Calculated properties

When gallium antimonide (space group #216) (constant hydrostatic P = 4 GPa, tension ∥ [111], other σij relaxed, σ and ε referenced to the state under P alone) is calculated with r2SCAN, the transverse strain along [1-10] at 15% tensile strain is -2.4 %, the transverse strain along [1-10] at 17.5% tensile strain is -2.6 %, the transverse strain along [1-10] at 20% tensile strain is -2.9 %, the transverse strain along [1-10] at 22.5% tensile strain is -3.1 % and the transverse strain along [1-10] at 25% tensile strain is -3.4 %.

When platinum dialuminide (space group #225) (fluorite phase, relaxed tensile test along [111], constant confining pressure of 8 GPa, σ and ε referenced to the hydrostatically compressed crystal) is calculated with r2SCAN (remark: past the first instability in r2SCAN), the transverse strain ε⊥ orthogonal to [1-10] and the load under an applied tensile strain of 10% is -3.7 %, the transverse strain ε⊥ orthogonal to [1-10] and the load under an applied tensile strain of 12.5% is -4.6 %, the transverse strain ε⊥ orthogonal to [1-10] and the load under an applied tensile strain of 15% is -5.5 %, the transverse strain ε⊥ orthogonal to [1-10] and the load under an applied tensile strain of 17.5% is -6.3 %, the transverse strain ε⊥ orthogonal to [1-10] and the load under an applied tensile strain of 18.8% is -6.7 % and the transverse strain ε⊥ orthogonal to [1-10] and the load under an applied tensile strain of 20% is -7.2 %.

We ran r2SCAN on ruthenium (space group #225) (uniaxial tension along [100] superimposed on a constant hydrostatic tensile stress of 2 GPa, other stress components relaxed, stress and strain relative to the hydrostatic state) and found that its transverse strain ε⊥ orthogonal to [010] and the load under an applied tensile strain of 1% is -0.3 %, its transverse strain ε⊥ orthogonal to [010] and the load under an applied tensile strain of 2.5% is -0.8 % and its transverse strain ε⊥ orthogonal to [010] and the load under an applied tensile strain of 5% is -1.5 %.

When indium arsenide (space group #216) (constant hydrostatic P = 8 GPa, tension ∥ [111], other σij relaxed, σ and ε referenced to the state under P alone) is calculated with r2SCAN, the transverse strain ε⊥ orthogonal to [1-10] and the load under an applied tensile strain of 1% is -0.3 %, the transverse strain ε⊥ orthogonal to [1-10] and the load under an applied tensile strain of 2.5% is -0.8 %, the transverse strain ε⊥ orthogonal to [1-10] and the load under an applied tensile strain of 5% is -1.5 %, the transverse strain ε⊥ orthogonal to [1-10] and the load under an applied tensile strain of 7.5% is -2.2 %, the transverse strain ε⊥ orthogonal to [1-10] and the load under an applied tensile strain of 10% is -2.8 % and the transverse strain ε⊥ orthogonal to [1-10] and the load under an applied tensile strain of 12.5% is -3.3 %.

We ran r2SCAN on an ordered alloy with Li on 1 of 16 W sites in W (space group Im-3m) (neutral W15Li cell of symmetry Pm-3m, in tension along [100], other stresses relaxed) and found that its transverse strain along [010] at 1% tensile strain is -0.3 %, its transverse strain along [010] at 2.5% tensile strain is -0.7 %, its transverse strain along [010] at 5% tensile strain is -1.4 %, its transverse strain along [010] at 7.5% tensile strain is -2.1 %, its transverse strain along [010] at 10% tensile strain is -2.8 % and its transverse strain along [010] at 12.5% tensile strain is -3.7 %.

When a periodically ordered alloy containing 1 Ge_Mo per 16 Mo lattice sites in molybdenum (space group #229) (neutral Mo15Ge supercell, space group Pm-3m, uniaxial tension along [100], transverse stresses relaxed) is calculated with r2SCAN, the transverse strain ε⊥ orthogonal to [010] and the load under an applied tensile strain of 15% is -4.6 % and the transverse strain ε⊥ orthogonal to [010] and the load under an applied tensile strain of 17.5% is -5.8 %.